First-principles data

At the PBE+D3 level, CsKF2 (P4/mmm) shows a lowest zone-center optical phonon frequency (negative if imaginary) of 44.11 cm-1. According to GGA-PBEsol, anti-K2NiF4-type Ca4Sb2O ((001) plane strained biaxially by -0.8%) has a lowest zone-center optical phonon frequency (negative if imaginary) of 58.21 cm-1. At the GGA-PBEsol level, Ge3Si (P-4m2) (uniaxial [001] strain of +2%) shows a lowest zone-center optical phonon frequency (negative if imaginary) of 83.07 cm-1. At the GGA-PBE level, AgIn (P4/mmm) ((100) plane strained biaxially by -0.5%) shows a lowest zone-center optical phonon frequency (negative if imaginary) of 66.90 cm-1. At the GGA-PBEsol level, InGaP2 (P3m1) (+3% shear strain between [11-20] and [1-100]) shows a lowest zone-center optical phonon frequency (negative if imaginary) of 59.58 cm-1. At the GGA-PBEsol level, Ga2Te5 (I4/m) shows a lowest zone-center optical phonon frequency (negative if imaginary) of 60.69 cm-1. At the PET-OMat-S (machine-learned potential) level, ZrRuNiSi2 (I-4m2) shows a lowest zone-center optical phonon frequency (negative if imaginary) of 123.5 cm-1. According to GGA-PBEsol, GeZrN2 (P4/mmm) has a lowest zone-center optical phonon frequency (negative if imaginary) of -160.9 cm-1. At the DFT-LDA level, KNaSe (P4/nmm) shows a lowest zone-center optical phonon frequency (negative if imaginary) of 86.69 cm-1. According to PET-MAD-S 1.6 (machine-learned potential), Pd2SnSi (Pmn2_1) has a lowest zone-center optical phonon frequency (negative if imaginary) of 81.26 cm-1. At the SevenNet-l3i5+D3(BJ) (machine-learned potential) level, LiAgN2O4 (Cm) shows a lowest zone-center optical phonon frequency (negative if imaginary) of 22.59 cm-1. According to PET-OMat-S (machine-learned potential), LiZnAuSn (F-43m) has a lowest zone-center optical phonon frequency (negative if imaginary) of 80.40 cm-1. At the MACE-MPA-0 (machine-learned potential) level, cuprite Cu2O ((001) plane strained biaxially by -1.2%) shows a lowest zone-center optical phonon frequency (negative if imaginary) of 54.46 cm-1. According to GGA-PBEsol, TiSi (Cmmm) (+1.6% biaxial strain in the (010) plane) has a lowest zone-center optical phonon frequency (negative if imaginary) of 166.8 cm-1. At the GGA-PBE level, CdSnF6 (R-3) shows a lowest zone-center optical phonon frequency (negative if imaginary) of 76.04 cm-1, a ⟨ε_∞⟩ of 2.244, a directionally averaged long-wavelength refractive index of 1.498 and a double refraction (n_e − n_o) of 0.013. According to PET-OMAD-S (machine-learned potential), Ag2Hg (I4/mmm) has a lowest zone-center optical phonon frequency (negative if imaginary) of 59.86 cm-1.